Ba2Pt2Al [R-3m], (11-20) surface plane, film 8.7 angstroms in thickness
functional: HSE06
remark: doubtful: it includes the strain energy of another functional's geometry
surface formation energy: 0.60 J/m²